{"formula": "As2P3SY6", "sg": "C2/m, No. 12", "xc": "DFT-r2SCAN", "volume [Å³ per atom]": 23}
{"formula": "MnPS4", "sg": "P-1, No. 2", "xc": "r2SCAN+rVV10", "electron mass (at 20° from a) [m_e]": 0.45, "electron mass (at 19° from [111]) [m_e]": 0.81, "electron mass (at 23° from [01−1]) [m_e]": 5.2}
{"formula": "Mg-Hf-Zn-Sn compound MgHfZnSn", "sg": "Pmmm, No. 47", "xc": "DFT-r2SCAN", "formation energy [eV per atom]": -0.2}
{"formula": "La-Y-Mg compound La2Y3Mg", "sg": "P-1, No. 2", "xc": "DFT-r2SCAN", "bulk modulus [GPa]": 33}
{"formula": "Cr2P2O7", "sg": "C2/m", "xc": "r2SCAN+U shifted to the HSE06 gap", "refractive index at 589 nm (at 30° from a)": 1.68, "refractive index at 589 nm (at 48° from c)": 1.71, "refractive index at 589 nm (along b)": 1.73}
{"formula": "MnF2", "sg": "Pa-3", "xc": "r2SCAN+U", "mean spins with what they induce (Mn) [μB]": 5}
{"formula": "BrCLaN2", "sg": "P2_1/m, No. 11", "xc": "r2SCAN shifted to the HSE06 gap", "onset of direct absorption at 1 per μm [eV]": 4.73, "calculated onset above band gap [eV]": 0.19, "onset of direct absorption at 10 per μm [eV]": 4.79, "direct absorption at 589 nm [per μm]": 0.00, "efficiency of an ideal solar cell 0.5 μm thick by direct absorption [%]": 0.0}
{"formula": "Ba3Eu2N6Si2", "sg": "C2/c, No. 15", "xc": "DFT-r2SCAN", "formation energy [eV per atom]": -1.2}
{"formula": "Nb-Pd-Al compound Nb2PdAl3", "sg": "P6_3/mmc, No. 194", "xc": "DFT-r2SCAN", "elastic constant (C11) [GPa]": 307, "elastic constant (C12) [GPa]": 78.1, "elastic constant (C13) [GPa]": 107, "elastic constant (C33) [GPa]": 323, "elastic constant (C44) [GPa]": 106}
{"formula": "NiSn", "sg": "Pbam", "case": "119Sn Mössbauer spectrum", "xc": "DFT-r2SCAN", "mean isomer shift against CaSnO3 or SnO2 [mm/s]": 1.71}
{"formula": "rubidium vanadium iodide (RbVI3)", "sg": "P6_3cm, No. 185", "xc": "r2SCAN + SOC", "magnetic anisotropy constant [MJ/m³]": -0.21, "magnetic anisotropy energy [meV per magnetic atom]": -0.24}
{"formula": "cesium thallium chromium chloride (CsTlCrCl6)", "sg": "P312, No. 149", "xc": "r2SCAN+U+rVV10 shifted to the HSE06 gap", "calculated onset above band gap [eV]": 1.81, "onset of direct absorption at 10 per μm [eV]": 2.87, "direct absorption at 589 nm [per μm]": 0.00, "efficiency of an ideal solar cell 0.5 μm thick by direct absorption [%]": 1.8}
{"formula": "potassium sodium tin bromide (K3Na3SnBr8)", "sg": "R-3m, No. 166", "xc": "r2SCAN+rVV10", "distance to the next valence band [eV]": 1.40}
{"formula": "Ag2Cd3(P2O7)2", "sg": "P-1", "xc": "r2SCAN + SOC", "valence spin splitting [meV]": 0.00, "valence spin splitting coefficient α [eV Å]": 0.00, "conduction spin splitting [meV]": 0.00, "conduction spin splitting coefficient α [eV Å]": 0.00}
{"formula": "barium magnesium silicide (Ba5Mg19Si12)", "sg": "P-62m, No. 189", "xc": "DFT-r2SCAN", "states at the Fermi level [per eV per atom]": 0.033}
{"formula": "Hf-Pd-Pt compound Hf2PdPt5", "sg": "Pbam, No. 55", "xc": "DFT-r2SCAN", "field gradient Vzz (Hf) [×10²¹ V/m²]": -1.70, "field gradient's asymmetry (Hf)": 0.30, "quadrupole coupling size (Hf) [MHz]": 139, "highest NQR line (Hf) [MHz]": 29.4, "field gradient Vzz (Pd) [×10²¹ V/m²]": -6.30, "field gradient's asymmetry (Pd)": 0.05}